Calculated properties

A neutral vacancy on the Al sublattice in AlSr3O in Pm-3m (40-atom cell, chemical potentials of the pure elements) was studied in mBEEF (remark: doubtful: it includes the strain energy of another functional's geometry), where its formation enthalpy equals 0.65 eV. GaSiO3(11-20) surface in P-31m (slab thickness = 7.0 Å) was studied in HSEsol, where its computed direct band gap equals 4.626 eV. Within DFT (PBEsol), IrLi4O5 in I4/m is found to have a DOS near EF (about ±0.2 eV) of 0.514 states/eV per atom. Within r2SCAN meta-GGA, a neutral vacancy on the Pd sublattice in PdMnO4 in P21/c (calculated in a cell of 36 atoms) (remark: doubtful: the moment doesn't fit the electron count, so bands are partly filled on this k-mesh) is found to have a net magnetic moment of the simulation cell (spin only) of 0.835 Bohr magnetons and a maximum atom-resolved spin moment of 2.480 Bohr magnetons. Within optB88-vdW, a neutral Al vacancy (site 2 of 3) in GaAl3PSb3 in R3m (32-atom cell) is found to have a DOS near EF (about ±0.4 eV) of 0.253 states/eV per atom. Within r2SCAN meta-GGA, Zn4CdTe5(100) surface in I-4 (slab thickness = 19.4 Å) is found to have an E_surf of 0.58 J/m². Substitutional Cl on the Se site (site 2 of 5) in Al4Ga4Te3Se5 in P3m1 (1 out of 20) was studied in MACE-MPA-0+D3(BJ) (machine-learned potential), where its substitutional energy equals 0.00 eV. Within PET-MAD-S 1.6 (machine-learned potential), Al2Mo3W3 in R32 is found to have a lowest optical phonon frequency at Γ (imaginary shown as negative) of 118.9 cm^-1.